Computed values

formula; symmetry; case; theory; remark; result
bare NiAl(110); -; "O atom (bonded to C; O-C 1.16 Å; one of 2 alike) of intact adsorbed Ni(CO)4, coverage 1.08 per nm²"; PBEsol ΔSCF on r²SCAN+rVV10 geometries; "not checked against measurements; partly dissociated, with a bond stretched by over 18%; at best metastable, as a reacted form is lower"; core-level O 1s binding-energy shift (relative to O bonded to C in gaseous Ni(CO)4, after adding the adsorbate-free surface's work function) -3.73 eV
cubic Y2O3; Ia-3; Sb on Y's site, charge 0, on the Y site with 6 O at 2.28 Å, atom: O with 3 Y at 2.17 to 2.26 Å and 1 Sb at 2.52 Å, 2.5 Å from the defect; HSE06 ΔSCF on r²SCAN geometries; such values missed their lab check; core-level O 1s binding-energy shift (relative to the perfect crystal) -0.43 eV
amorphous InGaZnO_x (In/Ga/Zn molar ratio 1/3/6); -; "O atom (neighbours Zn at 1.90 Å (which has 4 O), Zn at 1.97 Å (4 O), Zn at 2.00 Å (4 O), Zn at 2.09 Å (5 O); 3.06 Å from the defect) at an O vacancy holding one H (charge -1; as H on metal; the missing O was bonded to 2 Ga and 2 Zn; nearest metals Ga at 1.3 Å, Zn at 1.8 Å, Zn at 2.0 Å, Zn at 3.1 Å and Ga at 3.6 Å)"; HSE06 ΔSCF on r²SCAN geometries; "not checked against measurements; a learned potential made the glass; metals trap two of the electrons, and in HSE06 such forms are almost never as stable as charge +1; includes a lasting rearrangement of the glass; without the cell's charged background, about 0.2 eV higher per unit of positive charge"; core-level O 1s binding-energy shift (relative to its element's mean in the defect-free film) -0.22 eV
Ir(111) surface with a 1/4 ML (2×2) oxygen overlayer in fcc hollow sites; -; "O atom (in C5MoO5; bonded to C; O-C 1.15 Å; one of 2 alike) of reacted Mo(CO)6 (split into C5MoO5 (on Ir and O) and CO (on Ir)), adsorbed at a surface density of 0.98 × 10¹⁴ per cm²"; RPBE ΔSCF on r²SCAN+rVV10 geometries; "not checked against measurements; other products may be lower"; core-level O 1s binding-energy shift (relative to O bonded to C in gaseous hexacarbonylmolybdenum, after adding the adsorbate-free surface's work function) -2.35 eV
amorphous Al2O3 film on amorphous SiO2; -; "O atom (bonded to 1 H at 0.97 Å, 1 Si at 1.74 Å and 1 Al at 1.82 Å; bonded to the added H; 1.2 Å into the amorphous SiO2 from the interface) at interstitial H (charge +1; 1.9 Å into the amorphous SiO2 from the interface) in a stack"; HSE06 ΔSCF; "atoms' shifts narrowly missed their lab check; one small model of the interface; includes this model's interface dipole"; core-level O 1s binding-energy shift (relative to the mean line inside the amorphous Al2O3 without the defect) 4.05 eV
hydroxylated α-cristobalite SiO2(101) (single silanols, 4.9 OH/nm²); -; "O atom (in C4H11O3Si; bonded to C and Si; accepting an H bond from O) of the adsorbed product of the step O-Si(OEt)3* + H2O → O-Si(OH)(OEt)2* + EtOH (earlier: Si(OEt)4 binds at O-H and loses OEt as EtOH), adsorbed at a surface density of 0.61 × 10¹⁴ per cm²"; PBEsol ΔSCF on r²SCAN+rVV10 geometries; "not checked against measurements; the product may have lower forms"; core-level O 1s binding-energy shift (relative to O bonded to C and Si in gaseous Si(OEt)4) 0.62 eV
rock salt magnesium monoxide; -; substitutional N impurity at the O site adjacent to a vacant O site, charge -1, atom: O with 6 Mg at 2.06 to 2.15 Å, 3.0 Å from the defect; r²SCAN ΔSCF; such values missed their lab check; "core-level O 1s binding-energy shift (relative to the perfect crystal) -0.64 eV; initial-state part of the O 1s shift (relative to the perfect crystal) -0.49 eV; final-state (screening) part of the O 1s shift (relative to the perfect crystal) -0.15 eV"
anatase TiO2; I41/amd; interstitial H next to interstitial H, charge +2, atom: O with 1 H at 0.98 Å and 3 Ti at 2.09 to 2.20 Å, 1.0 Å from the defect; PBEsol ΔSCF on r²SCAN geometries; such values missed their lab check; core-level O 1s binding-energy shift (relative to the perfect crystal) 1.73 eV
amorphous InGaZnO4 cooled from the melt at 3 K/ps; -; "O atom (neighbours Ga at 1.88 Å (which has 4 O), Ga at 1.88 Å (5 O), In at 2.07 Å (5 O); 3.93 Å from the defect) at an O vacancy (charge 0; the missing O was bonded to 2 In, 1 Ga and 1 Zn; nearest metals Zn at 1.5 Å, In at 1.9 Å, Ga at 2.1 Å, In at 3.0 Å and Ga at 3.6 Å)"; r²SCAN ΔSCF; "not checked against measurements; a learned potential made the glass; includes a lasting rearrangement of the glass"; core-level O 1s binding-energy shift (relative to its element's mean in the defect-free film) 0.23 eV
amorphous ternary oxide containing indium and gallium in a mole ratio of 1 to 1; -; "O atom (of a hydroxyl; neighbours Ga at 1.90 Å (which has 4 O), In at 2.28 Å (6 O), In at 2.56 Å (7 O); H at 0.979 Å; 0.98 Å from the defect) at interstitial H (charge +1; as a hydroxyl; nearest metals Ga at 2.4 Å, In at 2.7 Å, Ga at 3.0 Å, Ga at 3.0 Å and In at 3.1 Å)"; LAK ΔSCF on r²SCAN geometries; "a learned potential made the glass; without the cell's charged background, about 0.2 eV higher per unit of positive charge"; core-level O 1s binding-energy shift (relative to its element's mean in the defect-free film) 1.51 eV
monoclinic HfO2(010) between TiN(001) electrodes; -; "O atom (bonded to 1 Ti at 2.02 Å and 2 Hf at 2.02 to 2.09 Å; 2.7 Å from the defect's centre; 2.0 Å into the monoclinic HfO2(010) from the electrode's outer plane) at C on O's site (2.2 Å into the monoclinic HfO2(010) from the electrode's outer plane) in a stack"; LAK ΔSCF on r²SCAN geometries; "atoms' shifts narrowly missed their lab check; one small model of the interface; the stack has a lower, rebuilt form; includes a wider rearrangement of the stack; the shift's zero is unsure by a few tenths of an eV"; core-level O 1s binding-energy shift (relative to the mean line 3 to 5.5 Å from the metal in the monoclinic HfO2(010) without the defect) -0.98 eV
HfZrO4; Pc; F on O's site next to interstitial H, polar orthorhombic phase, Hf and Zr in alternate (001) planes, charge -2, on the O site with 2 Zr at 2.04 to 2.16 Å and 1 Hf at 2.13 Å, atom: O with 2 Hf at 2.05 to 2.14 Å and 2 Zr at 2.06 to 2.88 Å, 2.7 Å from the defect; r²SCAN ΔSCF; such values missed their lab check; "core-level O 1s binding-energy shift (relative to the same site in the perfect crystal) -0.66 eV; core-level O 1s binding-energy shift (relative to the mean over O's sites in the perfect crystal) -0.45 eV; initial-state part of the O 1s shift (relative to the same site in the perfect crystal) -0.66 eV; final-state (screening) part of the O 1s shift (relative to the same site in the perfect crystal) 0.00 eV"